First-principles data

At the PBEsol level, monoclinic YSc2InN4 (C2/m) shows a cell length a of 10.85 angstrom, a unit-cell edge length b of 3.277 angstrom, a unit-cell parameter c of 5.621 angstrom, a density of 5.891 g/cm^3, an average nearest-neighbor distance of 2.272 angstrom and a ∠(a, c) of the conventional cell of 99.49 °.
Experiment gives MoC (phase not stated) a formation enthalpy of -8.368 kJ/mol (298 K). According to PBE, TiP-type molybdenum monocarbide (remark: doubtful: it includes the strain energy of another functional's geometry) has an enthalpy of formation of -0.1 eV per atom.
At the PBE level, SrHg (Pm-3m) (on the lattice of CaHg) shows a B0 of 58 GPa.
At the LDA level, GaAl2As2Sb (P3m1) shows a C44 of 31.71 GPa, a Poisson's ratio (Hill) of 0.271, a Vickers hardness HV from an empirical formula of 5.374 GPa, a speed of sound (longitudinal, polycrystalline) of 5.026 km/s, a polycrystalline shear wave velocity of 2.819 km/s and an elastic-constant Debye temperature TD of 321.9 K.
At the optB88-vdW level, rhombohedral La2WS6 (R-3) shows an enthalpy of formation of -1.6 eV per atom.
According to SevenNet-0 (machine-learned potential), Mn2HfTiO6 (R3) has a mean atomic volume of 12 Å3/atom.
In the lab, HgTe (F-43m) shows a longitudinal speed of sound of 2.76 km/s (298 K) and a Debye temperature of 141.5 K. According to PBEsol, cubic HgTe (mercury(II) telluride) (F-43m) has a speed of sound (longitudinal, polycrystalline) of 2.780 km/s, a polycrystalline shear wave velocity of 1.345 km/s and an elastic-constant Debye temperature TD of 138.1 K.
At the PBEsol level, monoclinic ordered Hf0.25Zr0.75Si (Pm) shows an average Hf-site bond length (7 nearest neighbors) of 2.755 angstrom.
At the LAK level, trigonal Ti2Nb3CrN6 (P3m1) shows an average DOS within approximately ±0.4 eV of the Fermi level of 0.372 states/eV per atom, an electron spin polarization in an energy window around EF of -6.41 % and a largest on-site spin moment of 2.589 Bohr magnetons.
At the MACE-MPA-0 (machine-learned potential) level, Zn2TiGeO6 (R3) shows a B0 of 161 GPa.
At the PBE level, trigonal Co2NBr (P3m1) (remark: doubtful) shows a density of 6.050 g/cm^3, an average nearest-neighbor distance of 1.991 angstrom, a cell length a of 3.252 angstrom, a unit-cell parameter c of 6.347 angstrom and an average Br-site bond length (4 nearest neighbors) of 2.587 angstrom.
At the PBE level, rhombohedral HfCr4C5 (R-3m) shows a theoretical electronic band gap of 0.0 eV.